Computed values

## gaseous BaMe2⁺, doublet, cation of: dimethylbarium
ωB97X-D3(BJ) results
shortest Ba-C distance (center to ligand): 2.491 Å
longest Ba-C distance (center to ligand): 3.005 Å
C-Ba-C angle: 84 degrees